Computed values

Fe₅Pt₃ in #65 by r2SCAN => theoretical density 13.22 g/cc, energy relative to competing phases 32 meV/atom, energy of cohesion 5.29 eV atom⁻¹, total density of states (TDOS) at EF 0.55 per eV per atom
InAl7N8 in Cm by HSE06 => formation enthalpy -1.27 eV atom⁻¹
Al2Ge2O7 in C2/c, compare: mixture by PBEsol against the same mixture relaxed again => PBEsol energy relative to the mixture of competing phases 46 meV/atom
ScZr₄N in #15 by r2SCAN => mean atomic volume 20.4 Å³ per atom